When the reactant complex of the gas-phase abstraction Cu(acac)2 + OH → Cu(CH3C(O)CHC(CH2)O)(acac) + H2O (triplet; acac: acetylacetonate) is calculated with ωB97X-D3(BJ), the relative entropy at 298 K and 1 bar (vs. separated reactants) is -127.9 J/(mol K), the Cu–O bond length (additional bond between the reactants) is 1.93 Å, the Cu-O Mayer bond order (extra bond between the reactants) is 0.62, the C–O bond length (additional bond between the reactants) is 2.23 Å, the C-O Mayer bond order (extra bond between the reactants) is 0.32 and the net Hirshfeld charge on the first reactant moiety is 0.25 e.
When the reaction GeH4(g) → GeH3* + H* (dissociative adsorption) at the two atoms of one dimer (bare Si and bare Si) on otherwise Cl-terminated Si(001)-(2×1) (in-plane supercell area 2.36 nm²) is calculated with r²SCAN+rVV10, the d_Ge-Si (new bond, final state) is 2.40 Å and the d_H-Si (new bond, final state) is 1.49 Å.
We ran HSE06-D3(BJ) on r²SCAN+rVV10 geometries on monolayer MoS2 on a polar monolayer of CuBiP2S6 (2×2 on 1×1 cells, the polar layer strained to fit, the polar layer's dipole towards MoS2, which lies on its side with the Cu) (remark: not checked against measurements) and found that its electric potential of the vacuum above relative to the vacuum below is 0.250 V.
When the gas-phase DI channel e⁻ + HOCl → 2e⁻ + OH⁺ + Cl is calculated with r²SCAN-D4//ωB97X-D3(BJ) (remark: not checked against measurements), the thermodynamic threshold energy at 0 K is 15.28 eV.